Simulation summary

compound & system & method & remark & result \\
\hline
amorphous InGaZnO$_{4}$ quenched at 3 K/ps & O atom (bonded to 1 In and 3 Zn at 1.90 to 2.17 Å), melt-quench model no. 4, without defects & HSE06 on r²SCAN geometries & such values missed their lab check; a learned potential made the glass & NQCC C_Q for ¹⁷O -1.07 MHz \\
amorphous In-Ga oxide (In:Ga = 1:2) & O atom (bonded to 3 Ga; 2.45 Å from the defect) at an O vacancy holding two H (charge 0; as two H on metals; the missing O was bonded to 4 Ga; nearest metals Ga at 1.6 Å, Ga at 2.1 Å, Ga at 2.3 Å, Ga at 2.3 Å and Ga at 3.2 Å) & LAK on r²SCAN geometries & such values missed their lab check; a learned potential made the glass & NQCC C_Q for ¹⁷O 5.33 MHz \\
amorphous oxide with a metal composition of In:Ga:Zn = 3:1:1 & O atom (bonded to 3 In and 1 Ga at 1.93 to 2.35 Å) (the lower in coupling of 2 such), melt-quench model no. 2, without defects & LAK on r²SCAN geometries & such values missed their lab check; a learned potential made the glass & NQCC C_Q for ¹⁷O -3.08 MHz \\
gallium zinc oxide (amorphous, 5 Ga per 1 Zn) & O atom (bonded to 4 Ga; 3.13 Å from the defect) at an O vacancy (charge 0; the missing O was bonded to 3 Ga; nearest metals Ga at 1.5 Å, Ga at 1.9 Å, Ga at 2.5 Å, Ga at 3.1 Å and Ga at 3.5 Å) & r2SCAN meta-GGA & such values missed their lab check; a learned potential made the glass & NQCC C_Q for ¹⁷O 2.43 MHz; quadrupolar asymmetry 0.13 \\
gallium zinc oxide (amorphous, 2 Ga per 1 Zn) & O atom (bonded to 2 Ga and 1 Zn at 1.87 to 2.08 Å) (the lower in coupling of 2 such), melt-quench model no. 1, without defects & r²SCAN with semicore states & such values missed their lab check; a learned potential made the glass & NQCC C_Q for ¹⁷O 3.71 MHz \\
amorphous oxide with a metal composition of In:Ga:Zn = 4:1:1 & O atom (bonded to 4 In; 3.29 Å from the defect) at interstitial H (charge +1; as a hydroxyl; nearest metals Ga at 2.4 Å, In at 2.7 Å, In at 2.7 Å, Ga at 2.9 Å and Ga at 3.1 Å) & r2SCAN meta-GGA & such values missed their lab check; a learned potential made the glass; the sign means little, as η is near 1 & NQCC C_Q for ¹⁷O 2.53 MHz; quadrupolar asymmetry 0.90 \\
amorphous In-Ga-Zn oxide (In:Ga:Zn = 2:1:1) & O atom (bonded to 4 In; 2.69 Å from the defect) at an O vacancy holding one H (charge -1; as H on metal; the missing O was bonded to 1 In, 1 Ga and 1 Zn; nearest metals Zn at 1.9 Å, In at 2.2 Å, Ga at 2.4 Å, Ga at 3.0 Å and Ga at 3.4 Å) & LAK on r²SCAN geometries & such values missed their lab check; a learned potential made the glass; metals trap two of the electrons, and in HSE06 such forms are almost never as stable as charge +1; includes a lasting rearrangement of the glass & NQCC C_Q for ¹⁷O 2.02 MHz \\
amorphous oxide with a metal composition of In:Ga:Zn = 5:1:3 & O atom (bonded to 3 In; to 2 In and 1 Ga without the defect; 2.79 Å from the defect) at an O vacancy holding one H (charge -1; as H on metal; the missing O was bonded to 3 In and 1 Zn; nearest metals In at 1.7 Å, Zn at 2.1 Å, In at 2.5 Å, In at 2.6 Å and In at 3.4 Å) & HSE06 on r²SCAN geometries & such values missed their lab check; a learned potential made the glass; it may ionize in a larger cell; metals trap two of the electrons, and in HSE06 such forms are almost never as stable as charge +1 & NQCC C_Q for ¹⁷O 6.19 MHz \\
amorphous oxide with a metal composition of In:Ga:Zn = 1:1:2 & O atom (bonded to 1 In and 3 Zn; 3.75 Å from the defect) at an O vacancy holding one H (charge +1; as H on metal; the missing O was bonded to 1 In and 2 Zn; nearest metals Zn at 1.8 Å, Zn at 1.9 Å, In at 2.8 Å, Zn at 2.8 Å and Zn at 3.3 Å) & HSE06 on r²SCAN geometries & such values missed their lab check; a learned potential made the glass & NQCC C_Q for ¹⁷O -2.66 MHz \\
indium gallium oxide (amorphous, 1 In per 1 Ga) & O atom (bonded to 1 In and 2 Ga at 1.83 to 2.15 Å), melt-quench model no. 1, without defects & r²SCAN with semicore states & such values missed their lab check; a learned potential made the glass & NQCC C_Q for ¹⁷O 5.56 MHz \\
indium gallium oxide (amorphous, 3 In per 1 Ga) & O atom (bonded to 4 In; 3.55 Å from the defect) at interstitial H (charge +1; as a hydroxyl; nearest metals Ga at 2.4 Å, In at 2.5 Å, Ga at 2.5 Å, In at 2.5 Å and In at 2.6 Å) & HSE06 on r²SCAN geometries & such values missed their lab check; a learned potential made the glass; the structure isn't a minimum in HSE06 & NQCC C_Q for ¹⁷O 1.99 MHz \\
amorphous oxide with a metal composition of In:Ga:Zn = 4:2:3 & O atom (bonded to 1 In and 2 Ga; 3.87 Å from the defect) at interstitial H (charge -1; as a hydroxyl; nearest metals In at 2.3 Å, In at 2.5 Å, Zn at 2.5 Å, In at 2.6 Å and In at 2.8 Å) & r2SCAN meta-GGA & such values missed their lab check; a learned potential made the glass; metals trap two of the electrons, and in HSE06 such forms are almost never as stable as charge +1 & NQCC C_Q for ¹⁷O 5.28 MHz; quadrupolar asymmetry 0.35 \\
indium zinc oxide (amorphous, 1 In per 1 Zn) & O atom (bonded to 4 In; 3.94 Å from the defect) at interstitial H (charge -1; as H on metal; nearest metals In at 1.8 Å, In at 2.0 Å, In at 2.9 Å, In at 2.9 Å and In at 3.0 Å) & LAK on r²SCAN geometries & such values missed their lab check; a learned potential made the glass; usually not the lowest form at this charge & NQCC C_Q for ¹⁷O -1.61 MHz \\
amorphous oxide with a metal composition of In:Ga:Zn = 3:1:2 & O atom (bonded to 4 In at 2.11 to 2.30 Å), melt-quench model no. 5, without defects & r²SCAN with semicore states & such values missed their lab check; a learned potential made the glass & NQCC C_Q for ¹⁷O -2.96 MHz \\
amorphous oxide with a metal composition of In:Ga:Zn = 10:1:1 & O atom (bonded to 3 In; 3.35 Å from the defect) at interstitial H (charge -1; as H on metal; nearest metals In at 1.7 Å, In at 2.2 Å, Zn at 2.3 Å, Zn at 3.4 Å and In at 3.5 Å) & r2SCAN meta-GGA & such values missed their lab check; a learned potential made the glass; usually not the lowest form at this charge; includes a lasting rearrangement of the glass & NQCC C_Q for ¹⁷O 6.11 MHz; quadrupolar asymmetry 0.30 \\
amorphous oxide with a metal composition of In:Ga:Zn = 1:1:4 & O atom (bonded to 4 Zn; 3.26 Å from the defect) at an O vacancy holding one H (charge -1; as H on metal; the missing O was bonded to 4 Zn; nearest metals Zn at 1.1 Å, Zn at 1.6 Å, Zn at 2.2 Å, Zn at 3.2 Å and Zn at 3.3 Å) & HSE06 on r²SCAN geometries & such values missed their lab check; a learned potential made the glass; metals trap two of the electrons, and in HSE06 such forms are almost never as stable as charge +1; includes a lasting rearrangement of the glass & NQCC C_Q for ¹⁷O -2.19 MHz \\
amorphous form of Ga$_{2}$O$_{3}$ & O atom (bonded to 4 Ga at 1.91 to 2.23 Å), melt-quench model no. 3, without defects & LAK on r²SCAN geometries & such values missed their lab check; a learned potential made the glass & NQCC C_Q for ¹⁷O 2.24 MHz \\